First-principles data

hydroxylated m-ZrO2(-111) at a bridging OH coverage of 4.5 nm⁻², surface Zr atom (bonded to 6 O, and to N of the adsorbate; 1.1 Å below the adsorbate-free surface's top heavy atom) beside intact adsorbed Zr(NMe2)4, coverage 0.75 per nm² by HSE06 ΔSCF on r²SCAN+rVV10 geometries (remark: its lab check passed, but had no case like this; a bond of the surface opens; less sure for a transition metal in a compound) -> core-level Zr 3d5/2 binding-energy shift (relative to the substrate's own line) 0.27 eV